Task: estimate the r2SCAN result for phosphorus on the oxygen site (site 1 of 5) in monoclinic InVO4 (space group No. 12) (1/32 substitution).
Answer: total magnetic moment per cell 1 μ_B and max. atomic spin moment ms 0.366 μ_B

Q: What does r2SCAN+D3(BJ)-ATM give for a neutral He interstitial in HfVSi2O7 (space group C2) (33-atom cell)?
A: The total magnetic moment per cell is 9 μ_B and the max. atomic spin moment ms is 2.392 μ_B.

Q: What does Hartree-Fock give for lead on the potassium site in K2AuMnBr6 (space group No. 2) (1/6 substitution)?
A: The total magnetic moment per cell is 13 μ_B.

Q: What does HISS give for a neutral vacancy on the carbon sublattice (site 1 of 3) in CrTi3C3N (space group No. 8) (32-atom host supercell)?
A: The total magnetic moment per cell is 0.115 μ_B and the max. atomic spin moment ms is 2.405 μ_B.

Q: What does PBEsol give for manganese on the ruthenium site in SrRu2O6 (space group No. 162) (1/6 substitution) (remark: doubtful: the moment doesn't fit the electron count, so bands are partly filled on this k-mesh)?
A: The total magnetic moment per cell is 0.557 μ_B and the max. atomic spin moment ms is 2.166 μ_B.

Task: estimate the rMS-RPBEl result for bismuth on the tellurium site in K3TaSeTe3 (space group No. 160) (1/12 substitution).
Answer: total magnetic moment per cell 0.999 μ_B and max. atomic spin moment ms 0.291 μ_B

Task: estimate the HSE03 result for a neutral vacancy on the calcium sublattice in Ca2PbI6 (space group No. 162) (27-atom host supercell) (remark: doubtful).
Answer: total magnetic moment per cell 0.000 μ_B

Q: What does PBEsol give for lanthanum on the molybdenum site in layered hexagonal MgMoN2 (1/8 substitution) (remark: doubtful)?
A: The total magnetic moment per cell is 0.435 μ_B and the max. atomic spin moment ms is 0.085 μ_B.

Task: estimate the r2SCAN result for a neutral vacancy on the rubidium sublattice (next to 2 Br, 3 Cl and 1 H) in Rb4HCl2Br (space group No. 10) (32-atom host supercell).
Answer: total magnetic moment per cell 1 μ_B

Task: estimate the HSE06 result for a neutral bismuth-on-tellurium antisite in La2BiSbTe2 (space group No. 115) (24-atom host supercell) (remark: doubtful).
Answer: total magnetic moment per cell 0.497 μ_B and max. atomic spin moment ms 0.199 μ_B

Q: What does r2SCAN+rVV10 give for a neutral vacancy on the beryllium sublattice (site 1 of 4) in Be4CdZn3Te8 (space group No. 156) (48-atom host supercell) (remark: doubtful: the moment doesn't fit the electron count, so bands are partly filled on this k-mesh)?
A: The total magnetic moment per cell is 1.167 μ_B and the max. atomic spin moment ms is 0.138 μ_B.

Q: What does PBEsol give for a neutral vacancy on the scandium sublattice in Sc6InN7 (space group No. 148) (28-atom host supercell) (remark: doubtful)?
A: The total magnetic moment per cell is 0.147 μ_B and the max. atomic spin moment ms is 0.020 μ_B.

Task: estimate the PBEsol result for a neutral vacancy on the platinum sublattice (site 2 of 3) in a sheet of V2Pt3S3Se7 (30-atom host supercell) (remark: doubtful: it relaxed to a cell whose proportions differ from the given one's by over 8%).
Answer: total magnetic moment per cell 3.505 μ_B and max. atomic spin moment ms 1.065 μ_B

Q: What does vdW-DF give for titanium on the lutetium site in Lu2MnSe4 (space group No. 141) (1/8 substitution)?
A: The total magnetic moment per cell is 21 μ_B and the max. atomic spin moment ms is 4.352 μ_B.

Q: What does LDA give for tantalum on the gallium site in 2H-GaS (1/16 substitution)?
A: The total magnetic moment per cell is 0.000 μ_B and the max. atomic spin moment ms is 0.000 μ_B.

Q: What does PBEsol+SOC give for nickel on the aluminum site (site 2 of 3) in GaAl5P6 (space group No. 146) (1/20 substitution) (remark: doubtful: the moment doesn't fit the electron count, so bands are partly filled on this k-mesh)?
A: The total magnetic moment per cell is 2.6 μ_B, the max. atomic spin moment ms is 1.047 μ_B and the maximum absolute local orbital moment is 0.088 μ_B.

Task: estimate the PBEsol result for a neutral vacancy on the cadmium sublattice (site 1 of 4) in Cd2ZnSSe2 (space group No. 6) (48-atom host supercell) (remark: doubtful).
Answer: total magnetic moment per cell 0.261 μ_B and max. atomic spin moment ms 0.024 μ_B

Task: estimate the rVV10 result for indium on the tin site in Hf2ZrSnSe8 (space group No. 156) (1/4 substitution) (remark: doubtful: the moment doesn't fit the electron count, so bands are partly filled on this k-mesh).
Answer: total magnetic moment per cell 0.865 μ_B and max. atomic spin moment ms 0.106 μ_B

Q: What does r2SCAN give for germanium on the boron site (site 2 of 2) in β-NiB4O7 (Ge doping level: 6.25%)?
A: The total magnetic moment per cell is 7 μ_B and the max. atomic spin moment ms is 1.576 μ_B.

Task: estimate the EV93 result for a neutral vacancy on the sulfur sublattice (site 3 of 7) in Hf3ZrS7Se (space group No. 156) (36-atom host supercell) (remark: doubtful: the moment doesn't fit the electron count, so bands are partly filled on this k-mesh).
Answer: total magnetic moment per cell 1.889 μ_B and max. atomic spin moment ms 0.389 μ_B

Q: What does vdW-DF-cx give for Se substituting for Br in CsScCdBr6 (space group P312) (1 in 18)?
A: The total magnetic moment per cell is 0.999 μ_B and the max. atomic spin moment ms is 0.494 μ_B.

Q: What does LDA give for a neutral vacancy on the bromine sublattice in KNaTeBr6 (space group No. 149) (27-atom host supercell)?
A: The total magnetic moment per cell is 1 μ_B and the max. atomic spin moment ms is 0.512 μ_B.

Q: What does mBJ give for indium on the tantalum site in B-Ta2O5 (1/8 substitution)?
A: The total magnetic moment per cell is 2 μ_B and the max. atomic spin moment ms is 0.776 μ_B.

Q: What does r2SCAN+rVV10 give for phosphorus on the oxygen site (site 2 of 2) in CaNi4O8 (space group No. 166) (P doping level: 3.12%)?
A: The total magnetic moment per cell is 6.988 μ_B and the max. atomic spin moment ms is 1.689 μ_B.

Task: estimate the MVS result for gold on the silicon site in Mg2SiO4 (space group No. 36) (1/10 substitution).
Answer: total magnetic moment per cell 1.021 μ_B and max. atomic spin moment ms 0.485 μ_B

Q: What does r2SCAN+D3(BJ) give for Nb substituting for La in delafossite LaCuO2 (space group R-3m) (1 in 8) (remark: doubtful: the moment doesn't fit the electron count, so bands are partly filled on this k-mesh)?
A: The total magnetic moment per cell is 0.938 μ_B and the max. atomic spin moment ms is 0.646 μ_B.

Q: What does MS1 give for a neutral vacancy on the phosphorus sublattice in Rb2AsP2 (space group No. 69) (30-atom host supercell)?
A: The total magnetic moment per cell is 1.004 μ_B and the max. atomic spin moment ms is 0.153 μ_B.

Q: What does HSE06+D3(BJ) give for titanium on the tantalum site (site 2 of 2) in 4Hb-TaSe2 (space group No. 194) (1/12 substitution) (remark: doubtful: the run may have ended in a false, metastable or unconverged electronic or spin state)?
A: The total magnetic moment per cell is 0.035 μ_B and the max. atomic spin moment ms is 0.008 μ_B.

Task: estimate the PBEsol result for gallium on the carbon site in eitelite Na2MgC2O6 (1/8 substitution).
Answer: total magnetic moment per cell 1 μ_B and max. atomic spin moment ms 0.123 μ_B

Q: What does BLYP give for arsenic on the sulfur site (site 1 of 2) in Ag2Al2S3Te (space group No. 5) (1/12 substitution) (remark: doubtful)?
A: The total magnetic moment per cell is 0.331 μ_B and the max. atomic spin moment ms is 0.073 μ_B.

Q: What does PBEsol give for nitrogen on the oxygen site (4-fold site) in SrNi2As2O8 (space group No. 148) (1/32 substitution)?
A: The total magnetic moment per cell is 15 μ_B and the max. atomic spin moment ms is 1.561 μ_B.

Q: What does LDA give for a neutral As vacancy in Al4PAsSb2 (space group I-4) (40-atom cell) (remark: doubtful: the moment doesn't fit the electron count, so bands are partly filled on this k-mesh)?
A: The total magnetic moment per cell is 0.561 μ_B and the max. atomic spin moment ms is 0.076 μ_B.